DFT results

Q: What does LDA give for PbTiO3 (P4mm, No. 99)?
A: The length of lattice vector a is 3.865 Å and the cell length c is 4.032 Å.
Measurements on PbTiO3 (P4mm) find a = 3.899, c = 4.153 Å (tetragonal perovskite).

Task: estimate the PBE result for rocksalt AlN.
Answer: length of lattice vector a 4.076 Å, theoretical density 4.020 g/cm3, mean NN distance 2.038 Å and average bond length from Al to its 6 closest atoms 2.038 Å
When it is measured, a = 4.045 Å (rock-salt (B1), X-ray powder diffraction). When AlN (point group 6mm, P63mc) is measured, the density is 3.26 g/cm³.

Task: estimate the PBEsol result for Cu2GaBi (P-6m2, No. 187).
Answer: length of lattice vector a 4.072 Å, cell length c 5.014 Å, theoretical density 9.360 g/cm3, mean NN distance 2.519 Å and smallest interatomic separation 2.372 Å

Task: estimate the PBE+D3(BJ) result for alpha-SnO (P4/nmm, No. 129).
Answer: length of lattice vector a 3.838 Å, cell length c 4.748 Å, theoretical density 6.396 g/cm3, mean NN distance 2.243 Å and mean interlayer spacing ⟨d⟩ 4.748 Å
Experimentally, SnO (P4/nmm) has a = 3.796 Å (litharge type (B10)) and a density of 6.446 g/cm³ (tetragonal, 273 K).

Q: What does PBEsol give for germanium replacing antimony (site 1 of 3) in In4Ga2P3Sb3 (Pmm2, No. 25) (site fraction 1/6)?
A: The length of lattice vector a is 4.177 Å, the unit cell dimension b is 4.254 Å, the cell length c is 18.43 Å, the average distance from the dopant site to its 4 nearest neighbors is 2.611 Å and the per-atom volume change ΔV/V_0 is -1.923 %.

Q: What does PBEsol give for silicon replacing arsenic (4-fold site) in FeNiAs4 (R-3m, No. 166) (site fraction 1/16)?
A: The length of lattice vector a is 4.079 Å, the cell length c is 19.28 Å, the average distance from the dopant site to its 4 nearest neighbors is 2.412 Å and the per-atom volume change ΔV/V_0 is -1.191 %.

Q: What does PBEsol give for Mg2Zn4S3Te3 (P3m1)?
A: The length of lattice vector a is 4.127 Å and the cell length c is 20.13 Å.

Task: estimate the r2SCAN result for lutetium replacing scandium in ScSn3 (P63/mmc, No. 194) (dopant: Lu, 25%).
Answer: length of lattice vector a 6.336 Å, cell length c 5.707 Å, average distance from the dopant site to its 12 nearest neighbors 3.288 Å and per-atom volume change ΔV/V_0 0.740 %